Computed values

With r²SCAN-D4//ωB97X-D3(BJ), we obtain for the gas-phase dissociative ionization e⁻ + ZrCpCl → ZrCp⁺ + Cl + 2 e⁻ (remark: not checked against measurements) a 0 K thermochemical threshold energy of 11.04 eV.
Calculations on the gas-phase ion-pair dissociation e⁻ + SiF(OH)3 → Si(OH)3⁺ + F⁻ + e⁻ with PBE0-D3(BJ)//ωB97X-D3(BJ) (remark: not checked against measurements) yield a 0 K thermochemical threshold energy of 10.36 eV.
Calculations on the gas-phase dissociative ionization e⁻ + ScMe2(OH) → ScMe2⁺ + OH + 2 e⁻ with CCSD(T)//ωB97X-D3(BJ) (remark: not checked against measurements) yield a 0 K thermochemical threshold energy of 11.81 eV.
With CCSD(T)//ωB97X-D3(BJ), we obtain for the gas-phase dissociative ionization e⁻ + NiOBr → NiBr⁺ + O + 2 e⁻ (remark: not checked against measurements; a ground state's spin is unsure) a 0 K thermochemical threshold energy of 12.52 eV.
Calculations on dissociative electron ionisation of an isolated HCS molecule giving neutral CH, S⁺ and 2 outgoing electrons with r²SCAN-D4//ωB97X-D3(BJ) (remark: not checked against measurements) yield a 0 K thermochemical threshold energy of 16.67 eV.
With r²SCAN-D4//ωB97X-D3(BJ), we obtain for gas-phase formation of the bare V⁺ ion via e⁻ + V(SH) → V⁺ + SH + 2e⁻ (remark: not checked against measurements) a 0 K thermochemical threshold energy of 10.19 eV.
With CCSD(T)//ωB97X-D3(BJ), we obtain for dissociative electron ionisation of an isolated PFBr molecule into PBr⁺, atomic fluorine and 2 outgoing electrons (remark: not checked against measurements) a 0 K thermochemical threshold energy of 13.69 eV.
With ωB97M-V//ωB97X-D3(BJ), we obtain for the gas-phase dissociative electron attachment e⁻ + SiF2(NHtBu) → SiF(NHtBu)⁻ + F (remark: not checked against measurements) a 0 K thermochemical threshold energy of 4.71 eV.
With ωB97M-V//ωB97X-D3(BJ), we obtain for the gas-phase dissociative ionization e⁻ + InH2(tBu) → InH(tBu)⁺ + H + 2 e⁻ (remark: not checked against measurements) a 0 K thermochemical threshold energy of 8.98 eV.
Calculations on the gas-phase dissociative electron attachment e⁻ + IrMe(CO)2 → Ir(CO)2⁻ + CH3 with CCSD(T)//ωB97X-D3(BJ) (remark: not checked against measurements) yield a 0 K thermochemical threshold energy of 0.21 eV.
Calculations on gas-phase SiF(NH2)⁺ production via e⁻ + SiF(NH2)2 → SiF(NH2)⁺ + NH2 + 2e⁻ with PBE0-D3(BJ)//ωB97X-D3(BJ) (remark: not checked against measurements) yield a 0 K thermochemical threshold energy of 11.76 eV.
With CCSD(T)//ωB97X-D3(BJ), we obtain for the capture of a free electron by vapor-phase RuI(CO) with dissociation to RuI⁻ + CO (remark: not checked against measurements; a ground state's spin is unsure) a 0 K thermochemical threshold energy of 0.19 eV.